DFT results

At the GAM level, Nb3Hf3GeSi2 [P-62m, #189] shows a cell volume per atom of 17.3 Å3/atom.

According to PET-OMat-S (machine-learned potential), Sr6FeCoC8 [P-1] has an arithmetic mean of the Voigt and Reuss shear moduli of 24.99 GPa, an aggregate Young's modulus Y (VRH) of 64.46 GPa, a ν (Hill average) of 0.290, a polycrystalline longitudinal sound velocity of 4.498 km s⁻¹, a shear sound speed (polycrystalline) of 2.447 km s⁻¹ and an elastic Debye temperature θD of 308.3 K.

According to SCAN, C8H6I4 [P-1, #2] (at p = 1.5 GPa) (remark: doubtful) has an effective mass of electrons of 3.07 m_0.

At the LDA level, LuHBrI [P-3m1] shows a calculated bandgap of 2.86 eV.

According to SevenNet-0 (machine-learned potential), Fe2Co7Pd3 [Cm] (remark: doubtful: it relaxed to a cell whose proportions differ from the given one's by over 8%) has a lowest ω_opt(Γ) (< 0 if imaginary) of 53.55 cm^-1.

According to r²SCAN, AuNi2VS4 [P-42m] has a cell volume per atom of 20.1 Å3/atom.

According to mTASK, LaCoZn3 intermetallic [Pm-3m, #221] has an electronic density of states near the Fermi level (within about 0.2 eV) of 0.528 states/eV per atom, a spin polarization P close to the Fermi level of -11.71 % and a largest local magnetic moment (spin contribution) of 1.414 Bohr magnetons.

At the r²SCAN level, TiMnRh2 intermetallic [Pmmm, #47] (remark: doubtful: it includes the strain energy of another functional's geometry) shows a ΔHf of -0.71 eV per atom.